## methylated amorphous SiO$_2$ as a model for SiOCH, with 2.8 Si–CH$_3$ nm⁻² and 1.4 OH nm⁻², reaction [C2H3O2]* + CoCp2 → C5H5* + [C2H3O2]Co(C5H5) (CoCp2 = bis(cyclopentadienyl)cobalt) at a full inhibitor layer of acetic acid (bound by AcOH + OH* → C2H3O2* + H2O; 0.7 per nm²), 1.45 nm² periodic slab, gas held at 10 Pa
transition-state theory on r²SCAN+rVV10 results
remark: not checked against measurements; a higher saddle may lie on the way; from a constrained structure, not a true saddle; its electronic state is in doubt; one patch of a glass that a learned potential made; the slab may have a lower form; with estimated vibrations
log₁₀ of the Arrhenius prefactor for the surface reaction starting from the adsorbed state, in s⁻¹, at 250 °C: 12.4
log10(k/s⁻¹) from the adsorbed state at 250 °C: -11.7